{"formula": "farringtonite-type Co3(PO4)2", "sg": "P21/c", "xc": "r²SCAN+U", "net spin moment [μB per atom]": 0.00}